Simulation summary

Within binary-encounter-Bethe (BEB) theory on Hartree-Fock orbitals with an ωB97M-V threshold, gaseous Ge(OH)4 (name: tetrahydroxygermane) (remark: not checked against measurements) is found to have a maximum total ionisation cross section by electron impact of 9.46 Å² and an electron impact energy at maximum σ_ion of 94 eV. tetragonal (P42/nmc) HfO2 with Y on 12.5% of the cation sites and F on 6.25% of the anion sites (stress-free, one quasi-random Hf28Y4O60F4 cell) was studied in r2SCAN (remark: not checked against measurements; the tetragonal cell is distorted, and is tetragonal only on average), where its mean optical dielectric constant equals 4.48. the dication [Fe(C6H5O3)(H2O)4]²⁺ in water (octahedral, sextet, ligand bound by 1 carbonyl O and 1 phenolic O; ligand, in any protonation state: maltolate) was studied in B3LYP-D4/C-PCM with no outer waters, where its highest ν_harm equals 3812 cm⁻¹. The reaction [C2H6N]* + HfCp2Me2 → Me* + [C2H6N]Hf(C5H5)2Me (HfCp2Me2 = bis(cyclopentadienyl)dimethylhafnium) at a full inhibitor layer of bis(dimethylamino)dimethylsilane (bound by SiMe2(NMe2)2 → SiC4H12N* + C2H6N*; 1.3 per nm²) on bare W(110) (1.48 nm² cell, gas at 10 Pa) was studied in transition-state theory on r²SCAN+rVV10 (remark: not checked against measurements; with estimated vibrations), where its log10 of the rate coefficient for desorption of the gaseous product in s⁻¹ at 250 °C equals 11.6 and its log10 of the reaction probability per impingement at T = 250 °C equals -19.5. a molecule of N2 occupying an interstice of the amorphous InGaZnO4 network (at a void-edge site hosting molecular N2 at q = 0, neither N coordinated to a metal, E_F = E_C, N2 gas reference) was studied in HSE06 (relaxed in HSE06) (remark: a learned potential made the glass; not checked against measurements; without dispersion; one site in one model; includes a lasting rearrangement of the glass), where its formation energy at charge 0 equals 1.41 eV. Within scalar-relativistic r²SCAN, an isolated pair of neutral Rb and Hf atoms (lowest electronic state found, the interaction energy over the bare nuclei's repulsion) (remark: not checked against measurements) is found to have a φ(r = 0.8 Å) of 0.0115, a φ(r = 0.9 Å) of 0.00811 and a φ(r = 1 Å) of 0.00577. Within harmonic transition-state theory on RPBE//rev-vdW-DF2, Al(CH3)3I* → Al(CH3)2I* + CH3* on Al-terminated γ-TiAl(110) (remark: only an estimate, as no saddle converged; a reactant or product has no intact minimum; further bonds break past the saddle) is found to have a base-10 logarithm of the forward reaction rate constant in s⁻¹ at 200 °C of 8.8, a base-10 logarithm of the forward reaction rate constant in s⁻¹ at 300 °C of 9.5 and a base-10 logarithm of the forward reaction rate constant in s⁻¹ at 400 °C of 10.1. Mn on Si's site in β-Si3N4 (space group P63/m) (charge -1, spin 2, about Cs symmetry, nucleus: Si with 4 N at 1.67 to 1.75 Å, 3.08 Å from the atom with the most spin, mean of 4 alike) was studied in PBEsol on HSE06 geometries (remark: the isotropic part lacks core polarization), where its ²⁹Si isotropic hyperfine coupling constant equals -6.19 MHz and its A_dip(²⁹Si) (A∥ = A_iso + 2A_dip) equals -0.55 MHz. Within PBE0-D3(BJ)//ωB97X-D3(BJ), the gas-phase dissociative electron attachment e⁻ + Co(MeCp)(CO)2 → Co(CO)2⁻ + MeCp (remark: not checked against measurements; the double hybrid and the other functionals disagree; a ground state's spin is unsure) is found to have a thermodynamic threshold energy at 0 K of 2.46 eV. *CH3CO → *CH3C + *O over Co(0001) was studied in rev-vdW-DF2 (remark: not checked against measurements), where its reaction energy at infinite separation of the adsorbed species equals -0.76 eV. An O vacancy with added 2 H (charge +2; 1.0 Å into the amorphous SiO2 from the interface; nearest its centre are H at 1.3 Å, Si at 1.6 Å and O at 1.8 Å) in a stack of a-SiO2/a-InGaZnO4 stack was studied in PBEsol on HSE06 geometries (remark: atoms' shifts narrowly missed their lab check; one small model of the interface; includes a wider rearrangement of the stack), where its defect-induced initial-state ΔE_B(Si 2p) for one atom at a distance of 1.6 Å from the defect center equals 0.06 eV, its defect-induced initial-state ΔE_B(O 1s) for one atom at a distance of 1.8 Å from the defect center equals 1.68 eV, its defect-induced initial-state ΔE_B(O 1s) for one atom at a distance of 2.1 Å from the defect center equals 0.36 eV, its defect-induced initial-state ΔE_B(O 1s) for one atom at a distance of 2.3 Å from the defect center equals 0.92 eV, its defect-induced initial-state ΔE_B(Zn 2p) for one atom at a distance of 2.4 Å from the defect center equals 0.69 eV and its defect-induced initial-state ΔE_B(Si 2p) for one atom at a distance of 2.5 Å from the defect center equals 1.00 eV. Within r2SCAN, Mn solute at the (10-11)[1-210] STGB in hcp Ru (replacing Ru, 1.52 solute atoms per nm²) is found to have a minimum Mn-Ru internuclear distance of 2.51 Å, a Bader charge on the manganese solute of 0.66 e and an additional expansion perpendicular to the boundary plane vs. the clean boundary of -0.01 Å.